Calculated properties

Crystal, Space group, Theory, Result
Tl(SO4)(OH), P1, r²SCAN shifted to the HSE06 gap, refractive index at 589 nm (at 27° from a) 1.81; refractive index at 589 nm (at 27° from b) 1.83; refractive index at 589 nm (at 38° from c) 1.86
Cs4As3, Cmcm, r²SCAN+rVV10 shifted to the HSE06 gap, refractive index at 589 nm (along a) 2.06; refractive index at 589 nm (along b) 2.64; refractive index at 589 nm (along c) 2.51
HfW2O8, P-3m1, r²SCAN+rVV10 shifted to the HSE06 gap, refractive index at 589 nm (across c) 1.97; refractive index at 589 nm (along c) 2.01
GaAlN2, Pmc21, r²SCAN shifted to the HSE06 gap, refractive index at 589 nm (along a) 2.14; refractive index at 589 nm (along b) 2.14; refractive index at 589 nm (along c) 2.17